Calculated properties

compound & space group & case & functional & remark & ionization potential [eV] \\
\hline
(001) LuO4V surface & P2/c & 10.1 Å thick & HSE & - & 8.39 \\
(11-20) InSSbSn surface & R3m & 9.5 Å thick & HLE16 & - & 5.67 \\
(001) NiSSe surface & P213 & 5.7 Å thick & HSE & - & 5.90 \\
Ge5Si & P-62m & (10-10) surface, 11.9 Å film, hydrogen-capped & rev-vdW-DF2 & - & 4.53 \\
CeO2 & - & (111) film, about 9 Å thick, with S for the outermost O & r²SCAN & - & 7.85 \\
(11-20) Ba2BiLi2Sb surface & P-6m2 & 12.3 Å thick & r2SCAN+D4 & - & 3.39 \\
(010) AsLiRb2 surface & Cmcm & 16.4 Å thick & HSE & - & 2.45 \\
Bi2O2ClBr & P4mm & sheet, 1 layer & PBEsol+D3(BJ) & - & 7.56 \\
(110) Cu2HgS4Sn surface & Pmn21 & 10.1 Å thick & N12 & - & 4.82 \\
(100) ordered Sn0.25Ge0.75 surface & P2/m & H-terminated 6.8 Å slab & GGA-PBEsol & doubtful: a label or description may not fit the structure that was computed & 4.46 \\
(11-20) As2Ga4InSb3 surface & R3m & 4.3 Å thick & r²SCAN & - & 5.19 \\
(100) LiNaO4Se surface & I-4 & 5.3 Å thick & TASK & - & 6.89 \\